DFT results

- MoWCoNi (No. 129), 1/1 superlattice: DFT (LDA) magnetic moment 0.00 μB/atom
- ErVS4 (No. 141): hybrid DFT (HSE06) magnetic moment 0.50 μB/atom
- FeCoPt6 (No. 225), 1/1 superlattice: LDA (VWN) magnetic moment 0.83 μB/atom
- FeAuGa2 (Pmma): DFT (r2SCAN) magnetic moment 0.61 μB/atom
- GdErB3C2 (No. 47), 2/2 superlattice: DFT-PBEsol magnetic moment 1.38 μB/atom
- CrWMn2O8 (Amm2), 1 + 1 superlattice: r²SCAN0 magnetic moment 0.83 μB/atom
- MnFeCo6Ga4 (No. 65), 1/1 superlattice: DFT-PBEsol magnetic moment 0.78 μB/atom
- TaFe2Pt (No. 123): DFT (r2SCAN) magnetic moment 0.73 μB/atom
- Ta3Fe2 (I4/mmm): hybrid DFT (HSE06) magnetic moment 0.69 μB/atom
- NdCo2Cd (Pmma): DFT-PBEsol magnetic moment 1.39 μB/atom
- FeCo2Ir2ZnGa2 (P4mm), 1 + 1 superlattice: hybrid DFT (HSE06) magnetic moment 0.73 μB/atom
- MnFeCo2Si2 (No. 26), 1/1 superlattice: DFT (LDA) magnetic moment 0.87 μB/atom
- MnFe3Co3Pt (Pmm2), 1 + 1 superlattice: MGGAC magnetic moment 2.23 μB/atom
- PtPdNiGa (No. 47): hybrid DFT (HSE06) magnetic moment 0.24 μB/atom
- Hf2FeIr (No. 225): DFT-PBEsol magnetic moment 0.24 μB/atom
- CrFeIr2 (No. 10), 2/2 superlattice: DFT (LDA) magnetic moment 0.09 μB/atom